At the r2SCAN meta-GGA level, CoPt on amorphous SiO2 (remark: a learned potential made the glass) shows an effective metal work function of 4.82 eV, a work function of the separated electrode of 4.99 eV and an unrelaxed work of separation of 0.586 J m⁻².

At the r2SCAN meta-GGA level, a Pt3Os/ZrO2 gate stack (remark: a learned potential made the glass; this method failed a lab check: effective work function on HfO₂) shows an effective metal work function of 4.91 eV.

At the r2SCAN meta-GGA level, a CaLa/HfO2 gate stack (remark: a learned potential made the glass; this method failed a lab check: effective work function on HfO₂) shows an effective metal work function of 3.30 eV.

According to r2SCAN meta-GGA, an AlCa/ZrO2 gate stack (remark: a learned potential made the glass; this method failed a lab check: effective work function on HfO₂) has an effective metal work function of 3.56 eV.

According to r2SCAN meta-GGA, a Cd/Al2O3 gate stack (remark: a learned potential made the glass; this method failed a lab check: effective work function on HfO₂) has an effective metal work function of 3.79 eV.

According to r2SCAN meta-GGA, a GaTi/Al2O3 gate stack (remark: a learned potential made the glass; this method failed a lab check: effective work function on HfO₂) has an effective metal work function of 4.04 eV.

According to r2SCAN meta-GGA, Ca3Au on amorphous ZrO2 (remark: a learned potential made the glass; this method failed a lab check: effective work function on HfO₂) has an effective metal work function of 3.59 eV.

At the r2SCAN meta-GGA level, a Re3Hf/ZrO2 gate stack (remark: a learned potential made the glass; this method failed a lab check: effective work function on HfO₂) shows an effective metal work function of 3.87 eV.